First-principles data

- corundum-type Ga₂O₃(0001) surface, 4.5 Å thick film: revPBE electron affinity (EA) 3.67 eV [measured: Ga2O3 (β): electron affinity = 4 eV (bulk)]
- SeTeW (space group P6₃mc), freestanding sheet, 3-layer stack: DFT (LDA) (remark: doubtful) electron affinity (EA) 5.14 eV